PBEsol gives Zn substituting for Pd in Pd4NiAlP in P4/mmm (1 in every 16 substituted) an electronic density of states near the Fermi level (within about 0.4 eV) of 0.330 states/eV per atom.
PBEsol predicts that Ta3Mo3C4 in P4mm has an electronic density of states near the Fermi level (within about 0.2 eV) of 0.498 states/eV per atom, a Voigt–Reuss–Hill shear modulus of 174.3 GPa, a Young's modulus (Voigt–Reuss–Hill average) of 437.8 GPa, an elastic modulus C11 of 518.9 GPa, an elastic modulus C12 of 227.0 GPa and an elastic modulus C13 of 160.8 GPa.